Computed values

Q: What does LDA give for a sheet of ZrSSe [Pmn21] (5-layer-thick film) (remark: doubtful: the result may owe much to the strain of another method's geometry)?
A: The theoretical Eg (direct) is 0.503 eV.

Task: estimate the HSE12 result for a (110)-oriented BeCd2O3 surface [Cmc21] (d_slab = 15.0 Å).
Answer: theoretical Eg (direct) 2.298 eV